Simulation summary

| formula | case | functional | result |
|---|---|---|---|
| bare Al(110) slab | recoil ejection of Al from the surface, outermost Al atom (7 Al–Al bonds to the surface) given a recoil energy of 4.102 eV along the outward normal, 0.90 nm² cell, 0 K, single trajectory | r2SCAN molecular dynamics | height of the Al atom above its initial position at 92.94 fs 3.54 Å; height of the Al atom above its initial position at 116.28 fs 4.03 Å |
| bare α-Al2O3(1-102) | recoil ejection of Al from the surface, single trajectory, Al bonded to 5 O atoms of the slab and 0.41 Å lower than the highest atom, given 19.8 eV of kinetic energy along the outward normal, 1.22 nm² supercell, T = 0 K | r2SCAN molecular dynamics | height of the Al atom above its initial position at 4.59 fs 0.54 Å; height of the Al atom above its initial position at 9.53 fs 1.07 Å; height of the Al atom above its initial position at 14.11 fs 1.52 Å; height of the Al atom above its initial position at 20.33 fs 2.05 Å; height of the Al atom above its initial position at 27.47 fs 2.58 Å; height of the Al atom above its initial position at 33.87 fs 3.01 Å |